Calculations on NiZnSb in F-43m with r²SCAN yield a volume per atom of 17.0 Å^3/atom.

Calculations on LiAl2Te3I in Cm with r2SCAN+rVV10 yield a volume per atom of 32.3 Å^3/atom.

Calculations on Cr2Mg28AgCaO32 in Fmm2 with HSE06 yield a volume per atom of 9.7 Å^3/atom.

With r²SCAN, we obtain for Cu2Ga2Te3S in C2 a volume per atom of 24.9 Å^3/atom.

With r²SCAN, we obtain for UCu4Si2 in Cmmm a volume per atom of 14.6 Å^3/atom.

Calculations on LiSr2Hg in Amm2 with r2SCAN+rVV10 yield a volume per atom of 34.6 Å^3/atom.

With r²SCAN, we obtain for InSnTe2 in R-3m a volume per atom of 31.2 Å^3/atom.

Calculations on SrPdF4 in I4/mcm with r2SCAN+rVV10 yield a volume per atom of 14.9 Å^3/atom.